Computed values

cubic SnGeF₆ [#225] was studied in r2SCAN shifted to the HSE06 gap, where its energy at which direct absorption first reaches 10 per micrometre equals 5.47 eV, its linear absorption coefficient (direct transitions, 589 nm) equals 0.00 per μm and its photovoltaic efficiency limit of a 0.5 μm film from direct optical transitions equals 0.0 %.